At the r2SCAN+rVV10 level, a surface O atom (bonded to H and 2 Ti; 1.1 Å below the adsorbate-free surface's top heavy atom) beside intact adsorbed ClF3 on (001)-oriented anatase TiO<sub>2</sub> after surface hydroxylation (4.7 × 10¹⁴ terminal OH groups/cm²) (coverage 0.78 × 10¹⁴ cm⁻²) (remark: the real surface's full reconstruction is left out; partly dissociated, with a bond stretched by over 18%) shows an O–H bond length of 0.97 Å, a d<sub>min</sub>(O–Ti) of 1.89 Å and a distance from O to its farthest bonded Ti neighbor of 2.17 Å.

At the r2SCAN+rVV10 level, a surface O atom (bonded to H and 2 Zr; donating an H bond to S; 0.1 Å above the adsorbate-free surface's top heavy atom) beside reacted BuSH (split into C4H9S (on Zr) and H (on O)) on clean (-111) face of ZrO<sub>2</sub> in the monoclinic phase (coverage 0.75 × 10¹⁴ cm⁻²) (remark: other products may be lower) shows an O–H bond length of 0.97 Å, a d<sub>min</sub>(O–Zr) of 2.16 Å, a distance from O to its farthest bonded Zr neighbor of 2.19 Å and a H···S distance of the donated hydrogen bond of 2.44 Å.

At the r2SCAN+rVV10 level, a surface O atom (bonded to H and Ga, and to Zr of the adsorbate; 0.2 Å below the adsorbate-free surface's top heavy atom) beside the adsorbed product of the step O-H* + ZrCp(NMe2)3 → O-Zr(C5H5)(NMe2)2* + HNMe2 on OH-covered β-Ga<sub>2</sub>O<sub>3</sub>(010) (terminal hydroxyl density 5.8 nm⁻², bridging hydroxyl density 5.8 nm⁻²) (coverage 0.73 × 10¹⁴ cm⁻²) (remark: the product may have lower forms) shows an O–H bond length of 0.96 Å, an O–Ga bond length of 1.90 Å and an interatomic distance of the O-Zr bond (substrate to adsorbate) of 2.23 Å.

According to r2SCAN+rVV10, an O atom (bonded to H and O, and to Al of the surface) of intact adsorbed H2O2 on amorphous Al<sub>2</sub>O<sub>3</sub> surface at a coverage of 7.2 F atoms per nm² (coverage 0.90 × 10¹⁴ cm⁻²) (remark: one small patch, and a learned potential made the glass; the surface is metastable, as it has a lower form; a bond of the surface opens) has an O–H bond length of 0.97 Å, an oxygen–oxygen bond length of 1.44 Å, a d(O–Al_surf) of 1.95 Å and a height above the topmost non-hydrogen atom of the adsorbate-free surface of 0.1 Å.

At the r2SCAN+rVV10 level, an O atom (in C2H2F3O2; bonded to H and C) of reacted CF3COOH (turned into C2H2F3O2 (with H from the slab, on Si)) on Si(111), with one H on each top Si atom (coverage 0.87 per nm²) (remark: other products may be lower) shows an O–H bond length of 0.97 Å, an O–C bond length of 1.39 Å and a height above the topmost non-hydrogen atom of the adsorbate-free surface of 2.9 Å.

At the r2SCAN+rVV10 level, a surface O atom (bonded to H and 3 Y; 0.6 Å below the adsorbate-free surface's top heavy atom) beside reacted acetylacetone (enol) (split into C5H7O2 (on Y) and H (on O)) on Y<sub>2</sub>O<sub>3</sub>(111) (bixbyite, fluorinated, bridging F at 3.1 nm⁻²) (coverage 0.52 × 10¹⁴ cm⁻²) (remark: other products may be lower) shows an O–H bond length of 0.97 Å, a d<sub>min</sub>(O–Y) of 2.33 Å and a distance from O to its farthest bonded Y neighbor of 2.48 Å.

According to r2SCAN+rVV10, a surface O atom (bonded to H and 3 Hf; 3.3 Å below the adsorbate-free surface's top heavy atom) beside reacted HBr (split into Br (on Hf) and H (on O)) on amorphous HfO<sub>2</sub> surface at a coverage of 6.7 F atoms per nm² (coverage 0.84 × 10¹⁴ cm⁻²) (remark: one small patch, and a learned potential made the glass; the surface is metastable, as it has a lower form; other products may be lower) has an O–H bond length of 0.97 Å, a d<sub>min</sub>(O–Hf) of 2.21 Å and a distance from O to its farthest bonded Hf neighbor of 2.42 Å.

According to r2SCAN+rVV10, a surface O atom (bonded to H and Si, and to Zr of the adsorbate; 0.1 Å above the adsorbate-free surface's top heavy atom) beside intact adsorbed Zr(OEt)4 on α-cristobalite SiO<sub>2</sub>(101) surface with 4.9 single silanol groups per nm² (coverage 0.61 × 10¹⁴ cm⁻²) has an O–H bond length of 0.98 Å, an O–Si bond length of 1.65 Å and an interatomic distance of the O-Zr bond (substrate to adsorbate) of 2.43 Å.